When the thermal ALD recipe for Ru on Ru(10-11) (Ru(acac)3 dose, purge, SiH4 dose, purge) (doses: 10 Pa for 2 s then 100 Pa for 10 s, with 5 s purges, acac: acetylacetonate) is calculated with a mean-field microkinetic model on rev-vdW-DF2 (worse than guessing on published processes) (remark: this model missed its lab check; the precursor already loosens a ligand as it lands; the model has no sink for the precursor's carbon, so any that stays limits growth; no growth of Ru, with solid Si favoured; that may be false, as this functional puts deposition too far uphill), the net Ru growth per cycle at 100 °C is 0.00 atoms/nm², the net Ru growth per cycle at 200 °C is 0.00 atoms/nm², the net Ru growth per cycle at 300 °C is 0.00 atoms/nm² and the net Ru growth per cycle at 400 °C is 0.00 atoms/nm².